First-principles data

gallium(III) nitride (space group P63mc), Si substituting for Ga at an a-type threading edge dislocation (TED), Burgers vector 1/3⟨11-20⟩, line along [0001], glide plane (1-100), core structure: 8 ring, one defect per 10.4 Å of line
functional: HSE06 on r2SCAN geometries
remark: the same calculation in r2SCAN missed its lab check in Si; the clean core has a lower form, which was corrected for
binding energy to the dislocation (positive = attractive) at a Fermi level 0.65 eV above the VBM: 1.08 eV
binding energy to the dislocation (positive = attractive) at a Fermi level 2.84 eV above the VBM: 2.19 eV

tantalum metal (space group Im-3m), Ta vacancy at the 1/2⟨111⟩ 71° mixed dislocation, dislocation with b = 1/2⟨111⟩ lying along ⟨111⟩ in the (110) slip plane, defect–image distance 8.5 Å along the line
functional: DFT (PBEsol)
remark: the same calculation in r2SCAN missed its lab check
segregation energy to the dislocation, sign chosen so that positive means attraction: 1.99 eV

germanium (space group Fd-3m), B dopant on the Ge lattice site at the Shockley partial with 30° between its line and Burgers vector, Burgers vector 1/6⟨112⟩, line along ⟨110⟩, glide plane (111), core structure: glide set, with its core atoms paired along the line, one defect per 16.1 Å of line
functional: DFT (r2SCAN)
remark: this method missed its lab check in Si
defect–dislocation interaction energy at defect charge q = -1, with attraction counted as positive: 0.24 eV

Si (space group Fd-3m), V on Si's site at the 30° Shockley partial, Burgers vector 1/6⟨112⟩, line along ⟨110⟩, glide plane (111), core structure: glide set, with its core atoms paired along the line, one defect per 15.4 Å of line
functional: dielectric-dependent r2SCAN hybrid on r2SCAN geometries
remark: the same calculation in r2SCAN missed its lab check; for the charge and state that HSE06 prefers
defect–dislocation interaction energy at defect charge q = -1, with attraction counted as positive: 0.50 eV

carborundum (space group P63mc), interstitial H at the Si core of the Frank partial of vacancy type, 4H polytype, b = 1/4[0001], ξ along ⟨11-20⟩, faulted (0001) plane, lowest-energy core among those searched, 12.3 Å line length per defect
functional: HSE06 on r2SCAN geometries
remark: the same calculation in r2SCAN missed its lab check in Si
defect–dislocation interaction energy at defect charge q = +1, with attraction counted as positive: 1.75 eV
defect–dislocation interaction energy at defect charge q = -1, with attraction counted as positive: 1.81 eV

metallic rhodium (space group Fm-3m), substitutional In on the Rh site at the 1/2⟨110⟩ edge dislocation, dislocation with b = 1/2⟨110⟩ lying along ⟨112⟩ in the (111) slip plane, defect–image distance 9.3 Å along the line
functional: DFT (PBEsol)
remark: the same calculation in r2SCAN missed its lab check in other metals
segregation energy to the dislocation, sign chosen so that positive means attraction: 0.72 eV

molybdenum (space group Im-3m), substitutional Au on the Mo site at the 1/2⟨111⟩ screw dislocation, b = 1/2⟨111⟩, ξ ∥ ⟨111⟩, defect repeated periodically every 8.1 Å along the line
functional: DFT (PBEsol)
remark: the same calculation in r2SCAN missed its lab check in other metals
segregation energy to the dislocation, sign chosen so that positive means attraction: 1.05 eV

gallium(III) arsenide (space group F-43m), Ga vacancy at the Ga-core 90° Shockley partial, Burgers vector 1/6⟨112⟩, line along ⟨110⟩, glide plane (111), core structure: glide set, with the double-period reconstruction, one defect per 16.0 Å of line
functional: HSE06 on r2SCAN geometries
remark: the same calculation in r2SCAN missed its lab check in Si; includes the potential of a charged line, which depends on the cell
binding energy to the dislocation (positive = attractive) for a mid-gap Fermi level, charge state +1 at the core and -2 in the bulk: 2.12 eV
defect–dislocation interaction energy at defect charge q = +1, with attraction counted as positive: 2.63 eV
defect–dislocation interaction energy at defect charge q = -1, with attraction counted as positive: 1.87 eV
defect–dislocation interaction energy at defect charge q = -3, with attraction counted as positive: -0.85 eV

ruthenium metal (space group P63/mmc), ruthenium interstitial at an ⟨a⟩ edge dislocation with (0001) glide plane, slip vector 1/3⟨11-20⟩, slip plane (0001), line sense along ⟨1-100⟩, linear defect density 1 per 9.3 Å
functional: r2SCAN on PBEsol geometries
remark: this method missed its lab check in other metals; may not be converged with the cell's size
segregation energy to the dislocation, sign chosen so that positive means attraction: 7.96 eV

copper (space group Fm-3m), substitutional Ti on the Cu site at the 1/2⟨110⟩ edge dislocation, dislocation with b = 1/2⟨110⟩ lying along ⟨112⟩ in the (111) slip plane, defect–image distance 8.7 Å along the line
functional: r2SCAN on PBEsol geometries
remark: this method missed its lab check
segregation energy to the dislocation, sign chosen so that positive means attraction: 0.24 eV

cobalt metal (space group P63/mmc), sulfur interstitial at an ⟨a⟩ edge dislocation with (0001) glide plane, slip vector 1/3⟨11-20⟩, slip plane (0001), line sense along ⟨1-100⟩, linear defect density 1 per 8.7 Å
functional: RPBE
remark: the same calculation in r2SCAN missed its lab check in other metals
segregation energy to the dislocation, sign chosen so that positive means attraction: 1.80 eV